formula & space group & system & theory & work function φ [eV] \\
\hline
LiAuSn2 & P-3m1 & (10-10) surface, 14.9 Å film & DFT-LDA & 4.05 \\
WMo4 & #69 & (010) face, 6.7 Å slab & GGA-PBEsol & 4.80 \\
L12 Pd3Fe & - & (111) face, 8.8 Å slab & r²SCAN & 4.94 \\
C16 Zr2Ni & #140 & (101) face, 6.1 Å slab & r²SCAN & 3.56 \\